Within HSE06, triclinic ordered In0.5Al1.5BAs3 (space group P1, No. 1) is found to have a calculated width of the largest electronic gap close to EF of 0.635 eV and a calculated HOMO-LUMO energy gap ΔEHL of 0.635 eV.